DFT results

Task: estimate the PBEsol on HSE06 geometries result for substitutional tantalum on the hafnium site next to substitutional yttrium on the hafnium site in hafnium(IV) oxide [Pca21] (charge -1, spin 1/2, about C1 symmetry, nucleus: Hf with 7 O at 2.04 to 2.23 Å, 3.45 Å from the atom with the most spin) (remark: the electron may be partly the host's own).
Answer: net spin on the atom (in its Voronoi cell) 0.013 electrons

Task: estimate the PBEsol on HSE06 geometries result for substitutional chromium on the silicon site in 3C-carborundum [F-43m] (3C polytype, charge 0, spin 1, about Td symmetry, nucleus: Si with 4 C at 1.89 Å, 5.34 Å from the atom with the most spin, mean of 12 alike).
Answer: net spin on the atom (in its Voronoi cell) 0.001 electrons